First-principles data

Task: estimate the LAK with a full core hole on r2SCAN geometries result for an O atom (neighbours Ga at 1.82 Å (which has 4 O), Zn at 2.02 Å (5 O), In at 2.10 Å (6 O)) in amorphous form of InGaZnO4 (defect-free, quenched sample 5, 1 eV broadening, energy scale calibrated to ZnO's measured peak) (remark: not checked against measurements; a learned potential made the glass).
Answer: oxygen K-edge photoabsorption cross section at peak 1 of 3 0.97 Mb, O K-edge XAS peak cross-section (peak 2 of 3) 0.84 Mb and photoabsorption cross-section σ at the 3rd of 3 O K-edge peaks 0.50 Mb